We ran HSE06 on CaNi$_{4}$Sb$_{2}$ (I4/mcm, no. 140) (remark: doubtful: it includes the strain energy of another functional's geometry) and found that its formation energy from the elements is -0.44 eV/atom. When O$_\text{i}^{0}$ in PbPo (lead polonide) (Fm$\bar{3}$m, no. 225) (Po-rich environment, 32 atoms per supercell) is calculated with PBEsol, the formation energy is -0.11 eV. When HfZr$_{2}$S$_{3}$Se$_{3}$ (R3, no. 146) is calculated with LDA, the CBM effective mass is 0.55 m₀. When Cu$_\text{S}^{0}$ in BaCu$_{3}$S$_{3}$ (Pm$\bar{3}$n, no. 223) (periodic cell with 28 atoms) is calculated with r2SCAN, the average nearest-neighbor outward relaxation at the defect site is 0.075 Å and the largest host-atom relaxation distance is 0.122 Å. When the (001) facet of PtPS (P2$_{1}$3, no. 198) (thickness t = 8.7 Å) is calculated with PET-OMat-S (machine-learned potential), the surface energy σ is 0.26 J m⁻². When Ti$_\text{W}$ (next to 2 Mo, 4 Pt and 6 W) in ordered W$_{1.5}$Mo$_{1.5}$Pt (P4mm, no. 99) (substitution level 1/12) is calculated with HSE06, the density of states N(E) averaged over approximately E$_{F}$ ± 0.4 eV is 0.658 states/eV per atom. We ran HSE06 on SrSn2Se3 (Pmc21) and found that its mean atomic volume is 28.7 Å^3/atom. When Cu substituting for Fe in ScFe4Ga (F-43m) (1 in 16) is calculated with PBEsol, the density of states N(E) averaged over approximately E$_{F}$ ± 0.4 eV is 0.850 states/eV per atom, the spin polarization around the Fermi energy is -14.51 %, the total magnetic moment per cell is 22.96 μB and the largest single-site spin moment (m$_{max}$) is 1.732 μB. When the (010) surface of CdHg2STe2 (Cmc21) (7.7 Å film) is calculated with PBEsol, the ionization energy is 5.20 eV. When the (010) surface of Au3Sb2 (Pbam) (8.4 Å film) is calculated with PBEsol, the work function φ is 4.49 eV. We ran r2SCAN+rVV10 on Mg$_{3}$AgIn$_{12}$ (P4/mmm, no. 123) and found that its density of states N(E) averaged over approximately E$_{F}$ ± 0.4 eV is 0.385 states/eV per atom. When Ag$_{2}$Zn$_{8}$Ga (C2/m, no. 12) is calculated with r2SCAN, the mean atomic volume is 15.2 Å^3/atom. When Ga$_{7}$CoN$_{8}$ (Fmmm, no. 69) (close dopant pair) is calculated with PBEsol, the calculated occupied-unoccupied gap is 0.099 eV. We ran PET-MAD-S 1.6 (machine-learned potential) on LiAgIn$_{4}$Se$_{6}$I$_{2}$ (P1, no. 1) and found that its polycrystalline shear modulus in the Voigt-Reuss-Hill approximation is 11.57 GPa, its E$_{VRH}$ is 29.92 GPa, its ω$_{max}$(Γ) of the simulation cell is 333.5 cm⁻¹, its alloy formation enthalpy from the Cm parent compounds AgIn$_{2}$Se$_{3}$I and LiIn$_{2}$Se$_{3}$I is -0.076 meV per atom, its Poisson's ratio (Hill) is 0.293 and its aggregate compressional wave velocity V$_{P}$ is 2.810 km s⁻¹. When the (100) surface of UFe2CSi (Cmcm) (5.5 Å film) is calculated with MACE-MPA-0 (machine-learned potential), the surface energy σ is 2.21 J m⁻². When Ta2NbW5 (P2/m) is calculated with PET-MAD-S 1.6 (machine-learned potential), the incompressibility is 196 GPa. We ran r2SCAN on Hf$_\text{Sc}$ (site 3 of 3) in Sc$_{5}$Pt$_{4}$Sn (P4/mmm, no. 123) (substitution level 1/20) (remark: doubtful) and found that its unit cell dimension c is 17.47 Å. We ran optB86b-vdW on Mg$_\text{Ge}$ in LT-TiPtGe (substitution level 1/8) (remark: doubtful: it includes the strain energy of another functional's geometry) and found that its substitutional energy is 1.71 eV. We ran r2SCAN on As$_\text{Ga}$ in V$_{2}$GaC (P6$_{3}$/mmc, no. 194) (substitution level 1/8) and found that its unit cell dimension a is 2.936 Å, its unit cell dimension c is 12.61 Å, its ⟨d⟩ from the doped site to its 12 NNs is 2.784 Å and its per-atom volume change ΔV/V$_{0}$ is -0.129 %. When Y$_\text{Bi}^{0}$ in half-Heusler yttrium palladium bismuthide (24-atom host supercell, chemical potentials taken from the elemental phases) is calculated with r2SCAN+D3(BJ)-ATM, the formation energy is 2.99 eV. When Ta$_{3}$V$_{3}$SiGe$_{2}$ (P$\bar{6}$2m, no. 189) is calculated with mBEEF, the density of states N(E) averaged over approximately E$_{F}$ ± 0.4 eV is 0.386 states/eV per atom, the spin polarization around the Fermi energy is -22.67 % and the largest single-site spin moment (m$_{max}$) is 1.403 μB. We ran r2SCAN+rVV10 on Mn$_\text{Al}$ in AlB$_{2}$ (aluminum diboride) (P6/mmm, no. 191) (substitution level 1/24) and found that its density of states N(E) averaged over approximately E$_{F}$ ± 0.4 eV is 0.122 states/eV per atom, its spin polarization around the Fermi energy is 3.17 %, its total magnetic moment per cell is 2.877 μB and its largest single-site spin moment (m$_{max}$) is 3.148 μB. When SrCa$_{5}$Zn$_{6}$ (Cmmm, no. 65) is calculated with r2SCAN, the formation energy from the elements is -0.21 eV/atom. When the (100) facet of ordered Hg$_{0.6}$Zn$_{0.4}$Te (C2, no. 5) (thickness t = 10.0 Å) is calculated with HSE06, the surface energy σ is 0.39 J m⁻².